Calculations on Na5GdMo4O16 [I41/a] (at 300 K) with DFT (r2SCAN) yield a Λ_median of heat-carrying phonons of 18 nm, a median phonon group velocity (heat-carrying modes) of 2.2 km/s and a median relaxation time of heat-carrying phonons of 7.3 ps. With DFT (r2SCAN), we obtain for cristobalite-type boron orthophosphate [No. 82] (300 K) a Λ_median of heat-carrying phonons of 50 nm, a median phonon group velocity (heat-carrying modes) of 5.4 km/s and a median relaxation time of heat-carrying phonons of 8.9 ps. Calculations on AgAsIn2Te2 [No. 119] (300 K) with r2SCAN+rVV10 yield a Λ_median of heat-carrying phonons of 20 nm, a median phonon group velocity (heat-carrying modes) of 1.4 km/s and a median relaxation time of heat-carrying phonons of 14 ps. Calculations on S3SeSn4 [No. 6] (300 K) with r2SCAN+rVV10 yield a Λ_median of heat-carrying phonons of 17 nm, a median phonon group velocity (heat-carrying modes) of 1.6 km/s and a median relaxation time of heat-carrying phonons of 9.5 ps. With DFT (r2SCAN), we obtain for MgS2Zn [No. 122] (300 K) a Λ_median of heat-carrying phonons of 220 nm, a median phonon group velocity (heat-carrying modes) of 3.0 km/s and a median relaxation time of heat-carrying phonons of 54 ps. With DFT (r2SCAN), we obtain for SrPtRuO6 [P312] (at 300 K) a Λ_median of heat-carrying phonons of 21 nm, a median phonon group velocity (heat-carrying modes) of 2.4 km/s and a median relaxation time of heat-carrying phonons of 9.5 ps. Calculations on AsCoO6Sb [No. 163] (600 K) with r2SCAN+U yield a Λ_median of heat-carrying phonons of 21 nm, a median phonon group velocity (heat-carrying modes) of 3.4 km/s and a median relaxation time of heat-carrying phonons of 5.5 ps. Calculations on Cr2F8MnZn [No. 12] (300 K) with r2SCAN+U yield a Λ_median of heat-carrying phonons of 9.6 nm, a median phonon group velocity (heat-carrying modes) of 2.6 km/s and a median relaxation time of heat-carrying phonons of 3.4 ps.